Formula	Case	Method	TS O···Si distance (bond cleavage) [Å]	Rigid-slab imaginary frequency at the first-order saddle point, given as a positive number [cm⁻¹]	net Bader charge of the adsorbate at the transition state [e]	Zero-point vibrational energy correction to the forward reaction barrier [eV]
SiCl₂OC(CH₃)(CHC(CH₃)(O))(ads) → acac(ads) + SiCl₂(ads) on CoSi₂(110) (Co/Si-terminated)	acac: acetylacetonate	rev-vdW-DF2	3.19	14	-2.09	-0.01
the reaction SiH2OH* → SiH2* + OH* on Si-terminated Mo5Si3(110)	-	rev-vdW-DF2	2.44	171	-0.68	-0.04